Calculated properties

Q: What does hybrid DFT (HSE06) give for the Ba_Hf–v_O complex in monoclinic hafnium oxide (P2_1/c) (3-fold Hf-coordinated O site, mean distance 2.08 Å, total magnetic moment 1 μB for q = -1 and 0 μB for q = -2) (remark: such energies were too low in their lab check)?
A: The vertical optical ionization energy, electron to the conduction band, initial charge state -2 is 1.51 eV.

Task: estimate the DFT (r2SCAN) result for the As_N–F_N complex in wurtzite gallium nitride (P6_3mc) (net magnetization 0 μB (q = +2), 1 μB (q = +1), metastable geometry for q = +2) (remark: one charge is never the lowest (negative U); such energies were too low in their lab check).
Answer: vertical optical ionization energy, electron to the conduction band, initial charge state +1 1.88 eV and Eem^vert (h⁺ capture, initial q = +1) 0.49 eV

Q: What does HISS give for La_Zr in HZO (Pc) (spin magnetic moments of 1 and 0 μB in charge states 0 and -1, respectively) (remark: the same atoms are lower as another defect; the host also self-traps holes; such values missed their lab check)?
A: The vertical absorption energy for exciting a valence band electron to the defect at charge 0 is 2.91 eV.

Q: What does DFT (r2SCAN) give for Pd_In in zinc-blende indium phosphide (spin magnetic moments of 2 and 1 μB in charge states -1 and -2, respectively) (remark: the spin is unsure; one charge would lose its carrier to a band; such energies were too low in their lab check)?
A: The vertical optical ionization energy, electron to the conduction band, initial charge state -2 is 0.15 eV and the Eem^vert (h⁺ capture, initial q = -2) is 0.88 eV.

Task: estimate the DD-r2SCAN result for the C_Si–v_O complex in alpha-quartz silica (P3_221) (net magnetization 0 μB (q = 0), 1 μB (q = -1), metastable geometry for q = -1) (remark: such values missed their lab check).
Answer: vertical optical ionization energy, electron to the conduction band, initial charge state -1 3.78 eV and Eem^vert (h⁺ capture, initial q = -1) 6.80 eV

Task: estimate the DFT (r2SCAN) result for Cr_Ti in rutile titanium dioxide (spin magnetic moments of 0 and 1 μB in charge states +2 and +1, respectively) (remark: a lower electronic state was found; depends on the cell's size; the host also self-traps holes; such energies were too low in their lab check).
Answer: vertical absorption energy for exciting a valence band electron to the defect at charge +2 1.23 eV

Q: What does hybrid DFT (HSE06) give for the Ge_Si–H_i complex in beta-silicon nitride (net magnetization 1 μB (q = -2), 0 μB (q = -3), metastable geometry for q = -3) (remark: it has rearranged away from the named sites; one charge is never the lowest (negative U); the pair isn't bound at some charges; such energies were too low in their lab check)?
A: The vertical optical ionization energy, electron to the conduction band, initial charge state -3 is 1.13 eV and the Eem^vert (h⁺ capture, initial q = -3) is 4.64 eV.

Task: estimate the DFT (r2SCAN) result for Os_Al in 2H-aluminum nitride (spin magnetic moments of 2 and 3 μB in charge states -1 and -2, respectively) (remark: such energies were too low in their lab check).
Answer: vertical optical ionization energy, electron to the conduction band, initial charge state -2 1.91 eV and Eem^vert (h⁺ capture, initial q = -2) 2.99 eV

Task: estimate the HISS result for As_Al in alpha-alumina (spin magnetic moments of 0 and 1 μB in charge states -2 and -3, respectively) (remark: one charge is never the lowest (negative U); such values missed their lab check).
Answer: vertical optical ionization energy, electron to the conduction band, initial charge state -3 3.26 eV and Eem^vert (h⁺ capture, initial q = -3) 6.19 eV

Q: What does DFT (r2SCAN) give for vanadium at the silicon position paired with a missing carbon atom in 4H-silicon carbide (in the hh configuration (C on h, Si on h), M = 0 μB (q = -1) and 1 μB (q = -2), metastable structure at q = -2) (remark: such energies were too low in their lab check)?
A: The vertical optical ionization energy, electron to the conduction band, initial charge state -2 is 0.42 eV and the Eem^vert (h⁺ capture, initial q = -2) is 2.19 eV.

Task: estimate the hybrid DFT (HSE06) result for P_O in beta-gallium oxide (C2/m) (O site type: 3 × Ga at mean 1.91 Å, spin polarization 0 μB at q = +1 and 1 μB at q = 0, metastable minimum used for q = +1) (remark: a lower electronic state was found; one charge is never the lowest (negative U); such energies were too low in their lab check).
Answer: vertical optical ionization energy, electron to the conduction band, initial charge state 0 3.38 eV

Task: estimate the hybrid DFT (HSE06) result for Pd on Zr's site in monoclinic ZrO2 (P21/c) (net spin 2 μB at charge +2 and 1 μB at charge +1, in a metastable form at charge +1) (remark: the same atoms are lower as another defect; the host also self-traps holes; such energies were too low in their lab check).
Answer: vertical absorption energy for exciting a valence band electron to the defect at charge +2 1.34 eV

Task: estimate the hybrid DFT (HSE06) result for interstitial F next to interstitial F in InGaZnO4 (P2/m) (with its cations ordered, net spin 1 μB at charge -1 and 0 μB at charge -2, in a metastable form at charge -2) (remark: one charge is never the lowest (negative U); such energies were too low in their lab check).
Answer: vertical optical ionization energy, electron to the conduction band, initial charge state -2 2.23 eV and Eem^vert (h⁺ capture, initial q = -2) 0.79 eV

Q: What does HISS give for the Ti_In–v_In complex in cubic indium oxide (In sites with 6 O ligands, mean bond length 2.18 Å, and 6 O ligands, mean bond length 2.19 Å, net spin moment 1 μB when the charge is +1 and 0 μB when it is 0) (remark: one charge is never the lowest (negative U); such values missed their lab check)?
A: The vertical optical ionization energy, electron to the conduction band, initial charge state 0 is 2.80 eV.

Q: What does DFT (r2SCAN) give for Re_Ga in CuAu-type InGaAs2 (spin magnetic moments of 1 and 0 μB in charge states +1 and 0, respectively) (remark: one charge would lose its carrier to a band; such energies were too low in their lab check)?
A: The vertical optical ionization energy, electron to the conduction band, initial charge state 0 is 0.06 eV and the Eem^vert (h⁺ capture, initial q = 0) is 0.24 eV.

Task: estimate the DFT (r2SCAN) result for the Mg_C–H_i complex in cubic diamond (carbon) (spin magnetic moments of 2 and 1 μB in charge states +1 and 0, respectively) (remark: such energies were too low in their lab check).
Answer: vertical optical ionization energy, electron to the conduction band, initial charge state 0 3.74 eV and Eem^vert (h⁺ capture, initial q = 0) 0.62 eV

Q: What does DFT (r2SCAN) give for Mo on Sn's site in rutile SnO2 (P42/mnm) (net spin 1 μB at charge +1 and 2 μB at charge 0) (remark: one charge would lose its carrier to a band; such energies were too low in their lab check)?
A: The vertical optical ionization energy, electron to the conduction band, initial charge state 0 is 0.51 eV and the Eem^vert (h⁺ capture, initial q = 0) is 1.27 eV.

Q: What does HISS give for Au on Si's site next to interstitial Li in diamond cubic Si (Fd-3m) (net spin 1 μB at charge -1 and 0 μB at charge -2) (remark: such values missed their lab check)?
A: The vertical optical ionization energy, electron to the conduction band, initial charge state -2 is 0.21 eV and the Eem^vert (h⁺ capture, initial q = -2) is 1.21 eV.